Simulation summary

PBE+D3(BJ) predicts that Te substituting for I in AuI (P42/ncm) (under +3% of biaxial strain in the (001) plane, 25% Te) (remark: doubtful: the moment doesn't fit the electron count, so bands are partly filled on this k-mesh) has a total magnetic moment per cell of 0.667 μ_B and a largest atomic spin magnetic moment of 0.226 μ_B.
optB86b-vdW gives a neutral Pb-on-Sn antisite in PbB2SnO6 (R-3) (40-atom cell, from the pure elements) (remark: doubtful: it includes the strain energy of another functional's geometry) a defect formation enthalpy ΔH$_f$ of 2.84 eV.
PBEsol gives WV (No. 65) (remark: doubtful) a DOS within ~0.4 eV of E$_F$ of 0.831 states/eV per atom.
HSE06@PBE predicts that MgZnCl4 (C2/m) has a calculated minimum vertical band gap of 5.915 eV.